First-principles data

When an In atom (bonded to 6 O at 2.11 to 2.35 Å) in amorphous In-Zn-O with In:Zn = 1:1 (melt-quench model no. 4, without defects) is calculated with r2SCAN with semicore states (remark: such values missed their lab check, which had only other elements; a learned potential made the glass), the ¹¹⁵In quadrupolar coupling constant C_Q is -145 MHz.

When an In atom (bonded to 6 O; 3.39 Å from the defect) at interstitial H (charge +1; as a hydroxyl; nearest metals In at 2.7 Å, In at 2.7 Å, In at 2.7 Å, Ga at 3.0 Å and In at 3.3 Å) in amorphous In-Ga oxide (In:Ga = 1:1) is calculated with DFT-r2SCAN (remark: such values missed their lab check, which had only other elements; a learned potential made the glass), the ¹¹⁵In quadrupolar coupling constant C_Q is 212 MHz and the electric-field-gradient (EFG) asymmetry η is 0.74.

We ran LAK on r2SCAN geometries on an In atom (bonded to 5 O; to 6 O without the defect; 2.61 Å from the defect) at an O vacancy (charge 0; the missing O was bonded to 2 In, 1 Ga and 1 Zn; nearest metals Zn at 1.5 Å, Ga at 1.6 Å, In at 2.3 Å, In at 2.6 Å and Zn at 3.8 Å) in low-density a-InGaZnO4 (ρ = 5.53 g/cm³) (remark: such values missed their lab check, which had only other elements; a learned potential made the glass) and found that its ¹¹⁵In quadrupolar coupling constant C_Q is -199 MHz.

We ran LAK on r2SCAN geometries on an In atom (bonded to 5 O; 2.81 Å from the defect) at interstitial H (charge +1; as a hydroxyl; nearest metals In at 2.5 Å, In at 2.6 Å, In at 2.8 Å, In at 2.9 Å and In at 2.9 Å) in amorphous In-Ga-O with In:Ga = 3:1 (remark: such values missed their lab check, which had only other elements; a learned potential made the glass) and found that its ¹¹⁵In quadrupolar coupling constant C_Q is 161 MHz.

We ran LAK on r2SCAN geometries on an In atom (bonded to 5 O at 2.06 to 2.24 Å) in amorphous indium gallium zinc oxide with an atomic ratio of In:Ga:Zn = 4:2:3 (melt-quench model no. 2, without defects) (remark: such values missed their lab check, which had only other elements; a learned potential made the glass) and found that its ¹¹⁵In quadrupolar coupling constant C_Q is 238 MHz.

When an In atom (with a share of the trapped electrons; neighbours O at 2.11, 2.12, 2.14 and 2.31 Å; nearest metal Ga at 2.75 Å; 1.92 Å from the defect) at an O vacancy (charge 0; the missing O was bonded to 3 In and 1 Ga; nearest metals Ga at 1.6 Å, In at 1.9 Å, In at 2.4 Å, In at 2.4 Å and Ga at 3.5 Å) in amorphous In-Ga-Zn oxide (In:Ga:Zn = 2:1:2) is calculated with HSE06 on r2SCAN geometries (remark: such values missed their lab check, which had only other elements; a learned potential made the glass), the ¹¹⁵In quadrupolar coupling constant C_Q is -161 MHz and the electric-field-gradient (EFG) asymmetry η is 0.73.

We ran HSE06 on r2SCAN geometries on an In atom (bonded to 5 O and 1 H; to 5 O without the defect; 1.87 Å from the defect) at interstitial H (charge -1; as H on metal; nearest metals In at 1.9 Å, In at 1.9 Å, In at 2.7 Å, In at 2.7 Å and In at 3.4 Å) in a-In2O3 (remark: such values missed their lab check, which had only other elements; a learned potential made the glass; usually not the lowest form at this charge; includes a lasting rearrangement of the glass) and found that its ¹¹⁵In quadrupolar coupling constant C_Q is 158 MHz.

We ran HSE06 on r2SCAN geometries on an In atom (bonded to 7 O at 2.07 to 2.57 Å) in amorphous indium gallium zinc oxide with an atomic ratio of In:Ga:Zn = 10:1:1 (melt-quench model no. 1, without defects) (remark: such values missed their lab check, which had only other elements; a learned potential made the glass) and found that its ¹¹⁵In quadrupolar coupling constant C_Q is -381 MHz.